Computed values

formula  symmetry  method  result  measured
Hf4Zr5N9  I4/mmm  r2SCAN  density 10.08 g/cc; formation energy with respect to competing phases 2 meV/atom; E_coh per atom 7.31 eV/atom; total density of states (TDOS) at E_F 0.29 per eV per atom  -
NaLiAuSb  Pmmn  r²SCAN+rVV10  density 6.42 g/cc; formation energy with respect to competing phases 31 meV/atom; E_coh per atom 2.84 eV/atom  -
Li3MoCl6  R3m  r²SCAN+D4  density 2.48 g/cc; formation energy with respect to competing phases 62 meV/atom  -
RuPSe  P21/c  r²SCAN+rVV10  density 7.10 g/cc; formation energy with respect to competing phases -83 meV/atom; E_coh per atom 5.02 eV/atom  density = 7.14 g/cm³ (arsenopyrite type, 298 K, X-ray density)
LiTlCoS2  I-4m2  r2SCAN  density 5.54 g/cc; formation energy with respect to competing phases 40 meV/atom; E_coh per atom 3.61 eV/atom  -
Fr2KMnO4  P21/m  r²SCAN+U  density 5.65 g/cc; formation energy with respect to competing phases -33 meV/atom  -
BaNi2Sb2  P4/nmm  r2SCAN  density 7.53 g/cc; E_coh per atom 3.85 eV/atom; total density of states (TDOS) at E_F 0.661 per eV per atom  -
LiTa2CN2  P-3m1  PBE  density 10.48 g/cc; formation energy with respect to competing phases 76 meV/atom; E_coh per atom 6.91 eV/atom; total density of states (TDOS) at E_F 0.31 per eV per atom  -